First-principles data

Crystal & Space group & System & Method & Remark & Result \\
\hline
Cs$_{2}$NaGaI$_{4}$ & P2/m & - & r2SCAN & - & volume 45.7 Å³ per atom \\
Co$_{2}$Zn$_{2}$Si & P-3m1 & - & PBEsol & - & bulk modulus 160 GPa \\
Cl & P21/c & - & HSE06+D3 & doubtful: it relaxed to a cell whose proportions differ from the given one's by over 8% & calculated smallest direct gap 4.368 eV \\
Mg$_{2}$SnSiN$_{4}$ & I-42m & - & TASK & - & calculated smallest direct gap 2.994 eV \\
Ni2HfAs2 & P-3m1 & - & PET-OMat-S (machine-learned potential) & - & volume 16.2 Å³ per atom \\
W$_{2}$Mo$_{4}$RuCu & Pmmm & - & HSE06 & - & density of states within about 0.2 eV of the Fermi level 0.753 states/eV per atom \\
SrHf$_{2}$Pt$_{2}$ & I4/mmm & - & HSE06 & - & density of states within about 0.2 eV of the Fermi level 0.475 states/eV per atom \\
Sc$_{2}$HfN & Immm & +2.4% biaxial strain parallel to (001) & PET-OMat-S (machine-learned potential) & - & energy relative to the unstrained cell 16.36 meV/atom; mean in-plane stress, positive in tension 5.838 GPa \\